{"compound": "TlInF₆", "space_group": "R-3, #148", "method": "DFT-r2SCAN", "m*_DOS,h [m0]": 11.86, "energy separation between the highest and second-highest valence bands at the VBM k-point [eV]": 0.00, "smallest separation ΔE_min to the next band for near-edge hole states [eV]": 0.00, "energy separation between the VBM and the opposite-spin valence band edge [eV]": 0.00}